Crystal; System; Functional; Remark; Result
Nb/1H-WSe2 free-standing monolayer with one Se2 double vacancy, both Se atoms of a column removed (one Nb atom); where it lands; r²SCAN+rVV10; this method missed its lab check; distance from the sheet's mid-plane 1.82 angstrom
dissociative electron capture by gaseous WI6 to give WI5⁻ and atomic iodine; -; PBE0-D3(BJ)//ωB97X-D3(BJ); "not checked against measurements; the neutral has a lower form"; thermodynamic threshold (T = 0 K) -2.79 eV
unsupported (111) nanosheet comprising 5 cationic layers of m-HfO2 (P21/c); with 3 HCl taken up on each face per 49 Å² cell; r²SCAN+rVV10; not checked against measurements; "surface energy per unit area (mean of both faces, relative to the crystal and free HCl at 0 K) 0.2 J/m^2; energy with respect to the bulk monoclinic (P21/c) phase and isolated HCl at 0 K 57.9 meV per cation; mean HCl uptake energy per molecule, relative to the adsorbate-free film (negative if downhill) -1.556 eV"
amorphous SiO2 surface bearing 4.1 OH groups per nm²; reaction Ru(tmm)(CO)3 → Ru(tmm)(CO)2* + CO (Ru(tmm)(CO)3 = tricarbonyl(trimethylenemethane)ruthenium), 1.45 nm² cell; ωB97M-V//r²SCAN+rVV10; "r2SCAN+rVV10 missed its lab check on barriers; one patch of a glass that a learned potential made; the adsorbed and transition states count from slightly different forms of the surface; the saddle may be that of another motion; the slab has a lower form"; ETS − EIS, with the adsorbed state as initial state (IS) 1.73 eV